{"compound": "a-SiO2 slab with 4.1 surface OH per nm²", "system": "1-hexene adsorbed, 1.45 nm² cell", "method": "HSE06-D3(BJ)//r²SCAN+rVV10", "remark": "not checked against measurements; one patch of a glass that a learned potential made; the slab has a lower form", "molecular adsorption energy (negative if bound) [eV]": -0.82}
{"compound": "amorphous Si3N4 with 4.3×10¹⁴ cm⁻² NH2 and 4.3×10¹⁴ cm⁻² NH", "system": "RuO4 adsorbed on a full inhibitor layer of acetylacetone (enol) (bound by Hacac + NH2* → C5H7O2* + NH3; 3.4 per nm²), less one molecule per cell,, 1.16 nm² cell", "method": "optB88-vdW//r²SCAN+rVV10", "remark": "not checked against measurements; one patch of a glass that a learned potential made; the slab has a lower form", "molecular adsorption energy (negative if bound) [eV]": -0.69}
{"compound": "bare (0001) face of ruthenium", "system": "tetraisopropoxohafnium adsorbed on a full inhibitor layer of butanethiol (bound by BuSH → C4H9S* + ½ H2; 5.7 per nm²), less one molecule per cell,, 1.57 nm² cell", "method": "rev-vdW-DF2//r²SCAN+rVV10", "remark": "not checked against measurements", "molecular adsorption energy (negative if bound) [eV]": -0.85}
{"compound": "bare (110) face of tungsten", "system": "HfCl4 adsorbed on a full inhibitor layer of tris(dimethylamino)(methyl)silane (bound by SiMe(NMe2)3 → SiC5H15N2* + C2H6N*; 1.3 per nm²), less one molecule per cell,, 1.48 nm² cell", "method": "rev-vdW-DF2//r²SCAN+rVV10", "remark": "not checked against measurements", "molecular adsorption energy (negative if bound) [eV]": -2.86}